| Crystal | Symmetry | System | Method | Result |
|---|---|---|---|---|
| ZrPdB | Cmcm | - | DFT-r2SCAN | volume 14 A^3/atom |
| TiNi2Si2Bi | P63/mmc | - | DFT-r2SCAN | magnetization M 0.0 μB/atom |
| K7P3 | P6_3/mmc | nonmagnetic calculation | r2SCAN+rVV10 | density 1.92 g/cm³; cohesive energy 2.11 eV per atom |
| Mg3NbO5 | C2/m | - | DFT-r2SCAN | volume 10 A^3/atom |
| NbMn3Al8 | Pmmm | - | DFT-r2SCAN | bulk elastic modulus 99 GPa |
| Y5N4 | C2/m | - | DFT-r2SCAN | magnetization M 0.0 μB/atom |
| ScCrSi | P4/nmm | - | DFT-r2SCAN | magnetization M 0.0 μB/atom |
| Fe2PdSb6 | P2_1 | double counting: fixed, bands: r2scan, kelvin: 600 | r2SCAN+DMFT at 600 K with a fixed double counting | magnetic-ion share of the DMFT DOS at the gap edge where that share is smaller (0 if gapless or if a wide band sets the gap) 0.00 % |